First-principles data

r²SCAN+rVV10 predicts that a bilayer of GaSe-type GaInSe2 (Se-Ga-In-Se from the bottom) on SnSe2 in AbC CaaC stacking (sites lettered from the bottom, anions in capitals, strained to a common lattice) (remark: not checked against measurements) has an energy relative to AbC AbbA stacking of 81.46 meV per unit cell, a distance from the top atomic plane of the lower layer to the bottom atomic plane of the upper layer of 3.921 Å and an electrostatic potential jump from the vacuum below to the vacuum above of -245.4 mV.
optB86b-vdW predicts that a parallel bilayer of GaSe-type AlSe on ZrS2 midway between AbC AbbA and AbC BccB stacking (stacking notation starts at the bottom, capitals mark anions, common in-plane lattice imposed on the layers) (remark: not checked against measurements; sensitive to the choice of valence shells) has an energy relative to AbC AbbA stacking of 21.13 meV per unit cell and a distance from the top atomic plane of the lower layer to the bottom atomic plane of the upper layer of 3.207 Å.